DFT results

the monoclinic Tl<sub>2</sub>ReCl<sub>2</sub>Br<sub>4</sub>(0 0 1) surface in C2/m, monoclinic (17.7 Å film) was studied in HLE16 (remark: not the ground state), where its net magnetization equals 0.33 μB per atom.

Within HSE06 hybrid DFT, Nb2Co3Zn2 in R-3m is found to have a net magnetization of 0.15 μB per atom.

Within vdW-DF-cx, the (001) surface of HfCrP in Pnma (11.2 Å film) is found to have a net magnetization of 0.08 μB per atom.

the hexagonal GdCd<sub>2</sub>(11-20) surface in P6/mmm, hexagonal (9.8 Å film) was studied in HSE06 hybrid DFT, where its net magnetization equals 2.74 μB per atom.

Within DFT (PBEsol), monoclinic Li<sub>3</sub>SbNi<sub>2</sub>O<sub>6</sub> in C2/m, monoclinic is found to have a net magnetization of 0.33 μB per atom.

the trigonal Fe<sub>2</sub>Co<sub>2</sub>PtNi(10-10) surface in P-3m1, trigonal (3.5 Å film) was studied in PBEsol+SOC, where its net magnetization equals 1.74 μB per atom.

the hexagonal Mn<sub>4</sub>AuC<sub>2</sub>As(11-20) surface in P-6m2, hexagonal (5.9 Å film) was studied in HSE12s, where its net magnetization equals 1.87 μB per atom.

Within DFT (PBEsol), the cubic VPd<sub>3</sub>(1 1 1) surface in Pm-3m, cubic (6.6 Å film) (remark: doubtful: the cells may be in different spin or electronic states, so their differences needn't come from the stated change) is found to have a net magnetization of 0.15 μB per atom.

Within vdW-DF, monoclinic ferric arsenate in P2<sub>1</sub>/c, monoclinic (remark: not the ground state) is found to have a net magnetization of 0.83 μB per atom.

tetragonal MnCuIn<sub>2</sub> in P4/mmm, tetragonal was studied in AM05, where its net magnetization equals 0.73 μB per atom.

the tetragonal Fe<sub>2</sub>Al(0 0 1) surface in I4<sub>1</sub>/amd, tetragonal (22.3 Å film) was studied in r2SCAN meta-GGA, where its net magnetization equals 1.66 μB per atom.

Within HISS, tetragonal PuIn in P4/mmm, tetragonal is found to have a net magnetization of 2.81 μB per atom.

Within TASK, a (110) slab of iron monosilicide (about 14 Å thick, with Mn for the outermost Fe) is found to have a net magnetization of 0.37 μB per atom.

orthorhombic Nb<sub>2</sub>TiVO<sub>8</sub> in Cmmm, orthorhombic was studied in AM05, where its net magnetization equals 0.22 μB per atom.

the tetragonal YMnFeSi<sub>2</sub>(1 0 0) surface in I-4m2, tetragonal (5.8 Å film) was studied in DFT (PBEsol), where its net magnetization equals 0.70 μB per atom.

Within HSE06 hybrid DFT, the (001) surface of Co2Al3 in I4/mmm (14.1 Å film) is found to have a net magnetization of 0.29 μB per atom.

the tetragonal U<sub>2</sub>PtC<sub>2</sub>(1 1 0) surface in I4/mmm, tetragonal (9.8 Å film) was studied in DFT-LDA, where its net magnetization equals 0.53 μB per atom.

the hexagonal Ta<sub>2</sub>CoAl<sub>3</sub>(10-10) surface in P6<sub>3</sub>/mmc, hexagonal (4.4 Å film) was studied in DFT (PBEsol), where its net magnetization equals 0.11 μB per atom.

Within r2SCAN meta-GGA, the double perovskite La<sub>2</sub>FeCoO<sub>6</sub>(11-20) surface in R-3, rhombohedral (5.4 Å film) is found to have a net magnetization of 0.70 μB per atom.

Within DFT (PBEsol), the rhombohedral ScVO<sub>3</sub>(11-20) surface in R-3, rhombohedral (10.3 Å film) is found to have a net magnetization of 0.40 μB per atom.

the tetragonal Cs<sub>4</sub>RhO<sub>4</sub>(1 0 0) surface in I4/m, tetragonal (4.3 Å film) was studied in r2SCAN meta-GGA (remark: not the ground state), where its net magnetization equals 0.33 μB per atom.

Within HSE06 hybrid DFT, trigonal Rh<sub>2</sub>Co in P-3m1, trigonal is found to have a net magnetization of 0.89 μB per atom.

Within vdW-DF2, a sheet of NbCr2Se6 in C2/m (2 layers) is found to have a net magnetization of 0.57 μB per atom.

Within HSE06 hybrid DFT, the gadolinium aluminate perovskite(1 0 0) surface (10.6 Å film) is found to have a net magnetization of 1.40 μB per atom.

A (100) slab of Fe<sub>4</sub>Pt<sub>2</sub>Pd<sub>2</sub>Ni (about 11 Å thick (on the ordered crystal's own axes), with Ag for the outermost Pd) was studied in rMS-RPBEl, where its net magnetization equals 1.57 μB per atom.

the orthorhombic BaEu<sub>2</sub>NiO<sub>5</sub>(1 0 0) surface in Immm, orthorhombic (3.8 Å film) was studied in HSE06 hybrid DFT, where its net magnetization equals 1.56 μB per atom.

Within r2SCAN meta-GGA, a (100) slab of platinum monoboride (about 8 Å thick, with Co for the outermost Pt) is found to have a net magnetization of 0.36 μB per atom.

RhCo3Ag2 in P1 was studied in HSE06 hybrid DFT, where its net magnetization equals 1.18 μB per atom.

Within r2SCAN meta-GGA, the (001) surface of Co2Ni3Al2 in C2/m (11.2 Å film) is found to have a net magnetization of 0.62 μB per atom.

the tetragonal BaMnRuP<sub>2</sub>(1 0 0) surface in I-4m2, tetragonal (7.8 Å film) was studied in WC, where its net magnetization equals 0.51 μB per atom.

RuCo8 in I4/mmm was studied in TM, where its net magnetization equals 1.58 μB per atom.

The (001) surface of CoNi4 in I4/m (5.2 Å film) was studied in DFT-LDA, where its net magnetization equals 0.92 μB per atom.